Computed values

## In2Ga2As3Sb (space group Pmm2)
CAM-B3LYP results
calculated max. energy gap near EF: 1.755 eV
calculated occupied-unoccupied gap: 1.755 eV

## MgNb2O8Zr (space group No. 5)
DD-r²SCANH results
calculated max. energy gap near EF: 5.509 eV
calculated occupied-unoccupied gap: 5.509 eV

## Al4Ga4N7P (space group No. 6), neutral Al-on-Ga antisite (site 4 of 4), 32-atom cell
r2SCAN results
calculated max. energy gap near EF: 0.215 eV
calculated occupied-unoccupied gap: 0.215 eV

## Pb3SSe3Sn (space group No. 25), neutral interstitial S, 32-atom cell
r²SCAN0 results
calculated max. energy gap near EF: 1.475 eV
calculated occupied-unoccupied gap: 1.475 eV